Compound	Symmetry	System	Theory	Remark	Result
Ag3 Au3 Sb2	#160	-	r2SCAN+D4	-	N(E) within ~0.2 eV of E<sub>F</sub> 0.371 states/eV per atom
1T-NbSe2	P-3m1	-	rVV10	-	N(E) within ~0.2 eV of E<sub>F</sub> 0.643 states/eV per atom; mean Fermi speed 4.313 10⁵ m/s
Al1 B1 Hf6 Sb1	#174	-	GGA-PBEsol	-	N(E) within ~0.2 eV of E<sub>F</sub> 0.468 states/eV per atom
C2 Ge3 Si1	#156	-	r2SCAN+SOC	-	N(E) within ~0.2 eV of E<sub>F</sub> 0.265 states/eV per atom
Ga5 P1 Sb4	#160	-	PBE+D3	doubtful	N(E) within ~0.2 eV of E<sub>F</sub> 0.040 states/eV per atom
Ge2 Hf1 Si2 Ti3	#47	-	LDA (VWN)	-	N(E) within ~0.2 eV of E<sub>F</sub> 0.583 states/eV per atom
HfPt2SeTe5	P3m1	-	GGA-PBE	-	N(E) within ~0.2 eV of E<sub>F</sub> 0.266 states/eV per atom
Ge3 Ir2 Ni2 Si1	#6	-	GGA-PBEsol	-	N(E) within ~0.2 eV of E<sub>F</sub> 0.323 states/eV per atom
C1 Hf1 N1 Zr1	#8	in the unit cell of TiHfCN	r²SCAN	-	N(E) within ~0.2 eV of E<sub>F</sub> 0.202 states/eV per atom
Ag2 Au1 In1 Pd1	#160	-	DFT-LDA	-	N(E) within ~0.2 eV of E<sub>F</sub> 0.321 states/eV per atom
As2 Ga3 In1 N2	#6	at a pressure of 12 GPa	MS2	-	N(E) within ~0.2 eV of E<sub>F</sub> 0.100 states/eV per atom
B4 Co1 Fe3	#6	-	revPBE	-	N(E) within ~0.2 eV of E<sub>F</sub> 0.683 states/eV per atom; electron spin polarization in an energy window around E<sub>F</sub> -70.76 %; maximum atom-resolved spin moment 1.311 Bohr magnetons